DFT results

an O vacancy holding one H in amorphous In-Ga-Zn oxide (In:Ga:Zn = 2:3:1) (charge 0, with H bonded to Ga at 1.65 Å, In at 2.29 Å, and 2.63 Å from the nearest O) was studied in DFT-r2SCAN (remark: a learned potential made the glass), where its Bader charge of H equals -0.48 e.
an O vacancy holding one H in amorphous Ga-Zn oxide (Ga:Zn = 1:5) (charge 0, H coordinated by Zn at 1.68 Å and Ga at 1.77 Å, nearest-neighbour O of H at 2.54 Å) was studied in DFT-r2SCAN (remark: a learned potential made the glass), where its Bader charge of H equals -0.41 e.
one H substituting for O in amorphous InGaZnO4 (charge 0, with H bonded to Zn at 1.89 Å, In at 2.12 Å, In at 2.16 Å, In at 2.17 Å, and 2.60 Å from the nearest O) was studied in DFT-r2SCAN (remark: a learned potential made the glass), where its Bader charge of H equals -0.49 e.
Within DFT-r2SCAN, H interstitial in amorphous Ga-Zn-O (Ga:Zn = 1:1) (H attached to Zn (1.76 Å) and a second Zn (1.89 Å), 2.27 Å from the closest O, charge state q = 0) (remark: a learned potential made the glass) is found to have a Bader charge of H of -0.18 e.
Within DFT-r2SCAN, H migration by the interstitial mechanism in CuAl2 [I4/mcm] (at the highest saddle for diffusion along [001], H next to 4 Al) is found to have a Bader charge of H of -1.24 e and a Bader volume of H of 8.9 Å³.
Within DFT-r2SCAN, an O vacancy filled by one H in amorphous In-Ga-Zn oxide, In:Ga:Zn atomic ratio 1:1:2 (charge 0, H coordinated by Ga at 1.66 Å and Zn at 1.70 Å, nearest-neighbour O of H at 2.67 Å) (remark: a learned potential made the glass) is found to have a Bader charge of H of -0.46 e.
H trapped at a vacancy of Ni in nickel monosilicide (NiSi) [No. 62] (H coordinated by 1 Ni and 1 Si) was studied in DFT-r2SCAN, where its Bader charge of H equals -0.40 e and its Bader volume of H equals 4.7 Å³.
Within DFT-r2SCAN, H interstitial in amorphous In-Zn-O (In:Zn = 2:1) (charge state 0, H bonded to Zn (1.72 Å), closest O 2.31 Å away from H) (remark: a learned potential made the glass) is found to have a Bader charge of H of -0.11 e.
H_i diffusion in tantalum heminitride (Ta2N) [No. 162] (H surrounded by 4 Ta and 3 N at the rate-determining saddle point for three-dimensional diffusion) was studied in DFT-r2SCAN, where its Bader charge of H equals -0.61 e and its Bader volume of H equals 3.9 Å³.
an added hydrogen atom in amorphous Ta2N (in one cell, at the highest saddle of the easiest endless path, with nearby atoms Ta 2.04, Ta 2.05, N 2.09, N 2.14, Ta 2.22, Ta 2.27, Ta 2.46 Å away) was studied in DFT-r2SCAN (remark: a learned potential made the glass), where its Bader charge of H equals -0.51 e, its rough partial volume of H equals 1.7 Å³ and its largest displacement of a host atom (one of N) equals 0.16 Å.
H trapped at a vacancy of Si in IrSi [Pnma] (H next to 2 Ir) was studied in DFT-r2SCAN, where its Bader charge of H equals -0.08 e and its Bader volume of H equals 4.2 Å³.
Within DFT-r2SCAN, an O vacancy filled by one H in amorphous In-Ga-Zn oxide, In:Ga:Zn atomic ratio 1:3:6 (H attached to Zn (1.62 Å) and a second Zn (1.92 Å), 2.50 Å from the closest O, charge state q = 0) (remark: a learned potential made the glass) is found to have a Bader charge of H of -0.43 e.
Cleavage through a sheet of interstitial H in the (111) plane of elemental silicon (Si) [No. 227] (3.9 H atoms/nm² (1 per 2 primitive surface cells), charge-neutral supercell, cleaved between atomic layers 2.36 Å apart, H on the relaxed cleavage surface) was studied in DFT-r2SCAN, where its Bader charge of H equals -0.63 e, its shortest H-Si distance equals 1.492 Å, its height of H above the outermost host atom equals 1.49 Å and its magnetic moment of H equals 0.00 μB.
Within DFT-r2SCAN, interstitial H in amorphous In-Ga-Zn oxide (In:Ga:Zn = 4:1:1) (charge 0, with H bonded to In at 2.20 Å, and 2.30 Å from the nearest O) (remark: a learned potential made the glass) is found to have a Bader charge of H of -0.10 e.
Cleavage through a sheet of interstitial H in the (110) plane of gallium(III) arsenide (GaAs) [No. 216] (H areal density 8.8 nm⁻² or 2 per 2D primitive cell, no net charge, interplanar spacing 2.00 Å at the cut, both faces Ga/As-terminated, H left on the relaxed surface after cleavage) was studied in DFT-r2SCAN, where its Bader charge of H (the lower of its 2 distinct values) equals -0.34 e, its Bader charge of H (the higher of its 2 distinct values) equals -0.20 e, its shortest H-As distance equals 1.508 Å, its height of H above the outermost host atom (the lower of its 2 distinct values) equals 1.03 Å, its height of H above the outermost host atom (the higher of its 2 distinct values) equals 1.28 Å and its shortest H-Ga distance equals 1.552 Å.
H trapped at a vacancy of N in zirconium mononitride (ZrN) [No. 225] (H coordinated by 6 Zr) was studied in DFT-r2SCAN, where its Bader charge of H equals -0.93 e and its Bader volume of H equals 7.4 Å³.
an O vacancy filled by one H in amorphous In-Ga-Zn oxide, In:Ga:Zn atomic ratio 4:2:3 (charge 0, H coordinated by Zn at 1.57 Å and In at 2.16 Å, nearest-neighbour O of H at 2.81 Å) was studied in DFT-r2SCAN (remark: a learned potential made the glass), where its Bader charge of H equals -0.43 e.
hydrogen interstitial (H_i) in a-In-Ga-Zn-O with In:Ga:Zn = 1:3:2 (charge state 0, H bonded to Zn (1.85 Å), closest O 2.33 Å away from H) was studied in DFT-r2SCAN (remark: a learned potential made the glass), where its Bader charge of H equals -0.09 e.
Within DFT-r2SCAN, an O vacancy holding one H in amorphous In-Ga oxide (In:Ga = 2:1) (H attached to Ga (1.60 Å) and a second Ga (2.05 Å), 2.52 Å from the closest O, charge state q = 0) (remark: a learned potential made the glass) is found to have a Bader charge of H of -0.47 e.
an O vacancy holding one H in amorphous In-Ga oxide (In:Ga = 1:5) (charge 0, with H bonded to Ga at 1.57 Å, and 2.66 Å from the nearest O) was studied in DFT-r2SCAN (remark: a learned potential made the glass), where its Bader charge of H equals -0.41 e.
Within DFT-r2SCAN, hydrogen interstitial (H_i) in a-In-Ga-Zn-O with In:Ga:Zn = 3:1:1 (H attached to Zn (1.70 Å) and a second Zn (2.04 Å), 2.28 Å from the closest O, charge state q = 0) (remark: a learned potential made the glass) is found to have a Bader charge of H of -0.11 e.
Within r²SCAN (VASP), interstitial H at the intrinsic stacking fault on (111) in Ge [Fd-3m] (charge +1) is found to have a Bader charge of H (on the lowest site in the fault) of -0.4 e, a shortest H-Ge distance (on the lowest site in the fault) of 1.662 Å, a Bader charge of H (far from the fault) of -0.4 e and a shortest H-Ge distance (far from the fault) of 1.661 Å.
H_i diffusion in titanium monosilicide (TiSi) [No. 62] (H surrounded by 1 Si and 2 Ti at the rate-determining saddle point for three-dimensional diffusion) was studied in DFT-r2SCAN, where its Bader charge of H equals -0.72 e and its Bader volume of H equals 4.8 Å³.
hydrogen interstitial (H_i) in a-In-Ga-Zn-O with In:Ga:Zn = 1:1:4 (H attached to Zn (1.76 Å) and a second Zn (1.88 Å), 2.26 Å from the closest O, charge state q = 0) was studied in DFT-r2SCAN (remark: a learned potential made the glass), where its Bader charge of H equals -0.19 e.
H migration by the interstitial mechanism in Mo3Al [Pm-3n] (at the highest saddle for diffusion in three dimensions, H next to 1 Al and 3 Mo) was studied in DFT-r2SCAN, where its Bader charge of H equals -0.69 e and its Bader volume of H equals 4.4 Å³.
interstitial H in amorphous In-Ga-Zn oxide (In:Ga:Zn = 1:4:1) (charge 0, with H bonded to Zn at 1.75 Å, Ga at 2.13 Å, and 2.22 Å from the nearest O) was studied in DFT-r2SCAN (remark: a learned potential made the glass), where its Bader charge of H equals -0.12 e.
A H_i center in titanium disilicide (TiSi2) [No. 70] (lowest-energy site, H coordinated by 2 Si and 2 Ti) was studied in DFT-r2SCAN, where its Bader charge of H equals -0.68 e and its Bader volume of H equals 4.4 Å³.
hydrogen interstitial (H_i) in a-In-Ga-Zn-O with In:Ga:Zn = 5:1:6 (defect charge 0, H lying 2.27 Å from the closest O and bound to Zn at 1.78 and 1.80 Å and to In at 2.09 Å) was studied in DFT-r2SCAN (remark: a learned potential made the glass), where its Bader charge of H equals -0.27 e.
an added hydrogen atom in amorphous WSi2 (in one cell, at the most stable site, with nearby atoms W 1.74, Si 2.11, Si 2.39 Å away) was studied in DFT-r2SCAN (remark: a learned potential made the glass), where its Bader charge of H equals -0.33 e, its rough partial volume of H equals 2.7 Å³ and its largest displacement of a host atom (one of Si) equals 0.14 Å.
an O vacancy holding one H in amorphous In-Ga oxide (In:Ga = 1:2) (charge 0, H coordinated by Ga at 1.58 Å and In at 2.20 Å, nearest-neighbour O of H at 2.69 Å) was studied in DFT-r2SCAN (remark: a learned potential made the glass), where its Bader charge of H equals -0.44 e.
Within DFT-r2SCAN, H migration by the interstitial mechanism in Ru [P63/mmc] (at the highest saddle for diffusion along [001], H next to 3 Ru) is found to have a Bader charge of H of -0.20 e and a Bader volume of H of 2.5 Å³.
A H_i center in vanadium mononitride (VN) [No. 187] (lowest-energy site, H coordinated by 3 V and 6 N) was studied in DFT-r2SCAN, where its Bader charge of H equals -0.33 e and its Bader volume of H equals 2.8 Å³.